compound & symmetry & system & theory & remark & result \\
\hline
MgTiCu$_{2}$(110) surface & P4/mmm & 8.8 Å film & PBE & - & surface energy σ 1.35 J/m2 \\
Zr$_{2}$AlN MAX phase(10-10) surface & - & 14.0 Å film & PBEsol & - & density of states within about 0.2 eV of the Fermi energy 0.590 states/eV per atom \\
BaHfAl4 & F-43m & Zr substituting for Hf, 1 in 4 & r2SCAN & - & density of states within about 0.4 eV of the Fermi energy 0.566 states/eV per atom \\
Cu & - & (111) film, about 8 Å thick, with Al for the outermost Cu & r2SCAN & - & density of states within about 0.2 eV of the Fermi energy 0.292 states/eV per atom \\
Co3Al2Fe & P-3m1 & - & LDA & - & total magnetic moment per atom 0.84 Bohr magnetons per atom \\
SnSi$_{4}$C$_{3}$Ge$_{2}$(11-20) surface & R3m & 3.5 Å film & r2SCAN & - & ionization potential 4.82 eV \\
Ga$_{2}$ScAlO$_{6}$ & P1 & - & WC & doubtful: it includes the strain energy of another functional's geometry & ΔH$_{f}$ -2.69 eV per atom \\
NbMoS$_{4}$ & P-6m2 & In$_{\mathrm{Nb}}$, 1 in 4 & r2SCAN & - & density of states within about 0.4 eV of the Fermi energy 0.224 states/eV per atom \\